tetragonal KRbSeBr6 in P4_2/mmc, No. 131 | r2SCAN+D3(BJ) (remark: doubtful: it includes the strain energy of another functional's geometry) | energy per atom referenced to the I-4m2 atomic arrangement: -0.236 meV per atom
orthorhombic Hg3SeTe2 in C222, No. 21 | r²SCAN | energy per atom referenced to the I-4m2 atomic arrangement: -0.006 meV per atom